Simulation summary

YRh₂B₂ (Fddd) / PET-OMAD-S (machine-learned potential) / lowest zone-center optical phonon frequency (negative if imaginary): 72.66 1/cm
LuGaSe₂ (Pm) / MACE-MPA-0 (machine-learned potential) (remark: doubtful) / lowest zone-center optical phonon frequency (negative if imaginary): 49.47 1/cm